DFT results

BiBaLi (space group No. 194), (112̄0) slab, 7.5 Å thick layer
functional: mBEEF
remark: doubtful: it includes the strain energy of another functional's geometry
surface energy: 0.65 J m-2

MoTa₃As₃P (space group No. 8), (010) slab, 5.0 Å thick layer
functional: PET-MAD-S 1.6 (machine-learned potential)
surface energy: 2.47 J m-2

Cu₂V (space group No. 139), (100) slab, 8.8 Å thick layer
functional: DFT (PBEsol)
surface energy: 2.36 J m-2

NaNiO2 (space group P21/c), (010) surface, 6.0 Å film
functional: DFT (PBEsol)
surface energy: 1.10 J m-2

Ga₃NP₂ (space group No. 119), (100) slab, 7.3 Å thick layer
functional: DFT (r2SCAN)
surface energy: 0.85 J m-2

VMoCr₂N₄ (space group No. 187), (112̄0) slab, 5.5 Å thick layer
functional: MACE-MPA-0 (machine-learned potential)
surface energy: 1.87 J m-2

Ni₃Pt₂ (space group No. 139), (110) slab, 5.7 Å thick layer
functional: MEAM (force field)
surface energy: 1.96 J m-2

PdIrSi₂ (space group No. 26), (010) slab, 18.2 Å thick layer
functional: r²SCAN+SOC
surface energy: 1.96 J m-2

LaCuRhGe2 (space group I-4m2), (100) surface, 4.2 Å film
functional: hybrid DFT (HSE06)
remark: doubtful: it includes the strain energy of another functional's geometry
surface energy: 1.17 J m-2

Sc₂SiSe (space group No. 63), (110) slab, 7.6 Å thick layer
functional: MS0
remark: doubtful: it includes the strain energy of another functional's geometry
surface energy: 1.49 J m-2

L10 CuAu (space group No. 123), (101) slab, 11.1 Å thick layer
functional: WC
remark: doubtful: it includes the strain energy of another functional's geometry
surface energy: 1.46 J m-2

Sn₂Cu₃Ni₆Sb (space group No. 164), (101̄0) slab, 3.6 Å thick layer
functional: r²SCAN+rVV10
surface energy: 1.84 J m-2

NiVGe (space group No. 62), (001) slab, 14.0 Å thick layer
functional: OFR2
remark: doubtful: it includes the strain energy of another functional's geometry
surface energy: 2.15 J m-2

CaSrNI (space group No. 166), (112̄0) slab, 3.9 Å thick layer
functional: PBEsol+D3(BJ)
remark: doubtful: it includes the strain energy of another functional's geometry
surface energy: 0.73 J m-2

Sr4CaTe5 (space group I4/mmm), (110) surface, 13.1 Å film
functional: DFT (r2SCAN)
surface energy: 0.32 J m-2

Au2Ag8In (space group C2/m), (001) surface, 12.5 Å film
functional: DFT (PBEsol)
surface energy: 1.26 J m-2